DFT results

- Ba2BiTaO6 (C2/m): CAM-B3LYP photon energy at which the absorption coefficient reaches 10 μm⁻¹ 6.830 eV, R at 589 nm 10.79 %, index of refraction at 589 nm 1.978, 589 nm extinction coefficient 0.000, index of refraction at 193 nm 2.411, 193 nm extinction coefficient 0.004